Simulation summary

Within GGA-PBEsol, interstitial Pt in zinc-blende InP (F-43m) (neutral) (remark: from a small supercell, whose images affect the defect strongly; rough, as an atom is too loosely held to be harmonic) is found to have a longitudinal force constant Φ$_L$(Pt–P) for the 2 P atoms nearest to Pt of 3.8 eV/Å², a Pt–P bond-stretching force constant k (3rd closest P atom) of 1.6 eV/Å², a radial force constant of the shortest Pt–In pair of 5.4 eV/Å² and a Pt–In stretching force constant for the 2nd to 3rd nearest In atoms of 3.7 eV/Å².